Calculated properties

- corundum-type indium oxide, (0001) slab, 9.7 Å thick film: SevenNet-l3i5+D3(BJ) (machine-learned potential) surface energy σ 1.3 J/m²
- AlInCaO₄ (R3m, #160), (112̄0) slab, 5.1 Å thick film: DFT (PBE) (remark: doubtful: it includes the strain energy of another functional's geometry) surface energy σ 0.7 J/m²
- Ni3Sn4 (C2/m), (001) surface, 9.9 Å film: DFT-LDA surface energy σ 1.2 J/m²
- ReMoS₂Te₂ (Imm2, #44), (110) slab, 10.2 Å thick film: rev-vdW-DF2 (remark: doubtful: it includes the strain energy of another functional's geometry) surface energy σ 0.7 J/m²
- ordered InP₀.₅Sb₀.₅ (R3̄m, #166), (112̄0) slab, 8.0 Å thick film: DFT (PBE) surface energy σ 0.4 J/m²
- AlBN2 (Cm), (010) surface, 5.3 Å film: DFT (PBEsol) (remark: doubtful: it includes the strain energy of another functional's geometry) surface energy σ 2.0 J/m²
- zinc-blende tantalum carbide, (110) slab, 6.8 Å thick film: r2SCAN meta-GGA surface energy σ 2.3 J/m² [experiment: TaC (phase not stated): mean surface energy 1.29 J/m² (1373 K)]
- ZrTiSi2 (P21/m), (100) surface, 15.4 Å film: DFT (PBE) (remark: doubtful: it includes the strain energy of another functional's geometry) surface energy σ 1.8 J/m²
- TiGeSi (C2/c, #15), (010) slab, 4.2 Å thick film: DFT (PBE) (remark: doubtful: it includes the strain energy of another functional's geometry) surface energy σ 1.4 J/m²
- ε-FeSi-type nickel monosilicide, (001) slab, 8.9 Å thick film: DFT-LDA (remark: doubtful: it includes the strain energy of another functional's geometry) surface energy σ 1.4 J/m²
- rutile-type silica, (110) slab, 11.9 Å thick film: r2SCAN meta-GGA surface energy σ 1.4 J/m² [experiment: SiO2 (phase not stated): mean surface energy 0.287 J/m² (surface free energy in vacuo)]
- MoRu (P-6m2), (11-20) surface, 6.8 Å film: DFT (PBEsol) surface energy σ 3.0 J/m²
- MoW₂Ge₂Si₄ (Fmm2, #42), (100) slab, 6.9 Å thick film: rev-vdW-DF2 (remark: doubtful: it includes the strain energy of another functional's geometry) surface energy σ 2.3 J/m²
- CuAu₄ (R3̄m, #166), (101̄1) slab, 5.0 Å thick film: DFT (PBE) surface energy σ 0.9 J/m² [experiment: Cu0.2Au0.8 (alloy): mean surface energy 1.14 J/m² (1123 K)]
- TaNbAsP (Imm2), (010) surface, 8.5 Å film: DFT (PBE) (remark: doubtful: it includes the strain energy of another functional's geometry) surface energy σ 2.5 J/m²
- ordered W₀.₅Mo₀.₅ (Cmmm, #65), (100) slab, 4.7 Å thick film: DFT (PBE) (remark: doubtful: it includes the strain energy of another functional's geometry) surface energy σ 3.8 J/m²
- manganese (Fm3̄m, #225), (111) slab, 14.2 Å thick film: MACE-MPA-0 (machine-learned potential) surface energy σ 2.2 J/m²
- ordered In₀.₅Ga₀.₅Sb (P3m1, #156), (112̄0) slab, 8.9 Å thick film: LAK (remark: doubtful: it includes the strain energy of another functional's geometry) surface energy σ 0.4 J/m²
- ordered Mg₀.₈Zn₀.₂O (C2/m, #12), (100) slab, 17.2 Å thick film: rigid-ion Morse (force field) surface energy σ 2.9 J/m²
- InAl2P3 (P3m1), (11-20) surface, 6.0 Å film: r2SCAN meta-GGA surface energy σ 0.9 J/m²
- altaite (lead telluride), (001) slab, 6.6 Å thick film: DFT (PBE) surface energy σ 0.1 J/m²
- NaCl-type thallium bromide, (001) slab, 16.9 Å thick film: r2SCAN+SOC (remark: doubtful: it includes the strain energy of another functional's geometry) surface energy σ 0.1 J/m²
- Cu₃Mn₂ (C2/m, #12), (100) slab, 3.7 Å thick film: DFT (PBE) (remark: doubtful: it includes the strain energy of another functional's geometry) surface energy σ 2.0 J/m²
- CoZn (P63/mmc), (10-10) surface, 4.5 Å film: WC (remark: doubtful: it includes the strain energy of another functional's geometry) surface energy σ 1.9 J/m²
- WAs (I4₁md, #109), (110) slab, 5.9 Å thick film: DFT-LDA surface energy σ 1.6 J/m²
- PtTiSi (Pnma, #62), (001) slab, 14.8 Å thick film: PET-OMat-S (machine-learned potential) surface energy σ 2.1 J/m²
- MnP-type nickel germanide, (100) slab, 5.3 Å thick film: revPBE (remark: doubtful: it includes the strain energy of another functional's geometry) surface energy σ 1.4 J/m²
- Heusler Co₂MnSi, (110) slab, 3.9 Å thick film: DFT-LDA surface energy σ 2.6 J/m²
- vacancy-ordered double perovskite Cs2TeCl6 (Fm-3m), (111) surface, 18.1 Å film: DFT (PBE) surface energy σ 0.1 J/m²
- ordered ZnS₀.₅Te₀.₅ (R3m, #160), (112̄0) slab, 6.1 Å thick film: DFT (PBEsol) surface energy σ 0.3 J/m²
- NbNiO₄ (P2/c, #13), (001) slab, 7.5 Å thick film: optB88-vdW (remark: doubtful: it includes the strain energy of another functional's geometry) surface energy σ 1.4 J/m²
- CuLiO₂ (C2/m, #12), (100) slab, 7.5 Å thick film: PBE+U (remark: doubtful: it includes the strain energy of another functional's geometry) surface energy σ 0.1 J/m²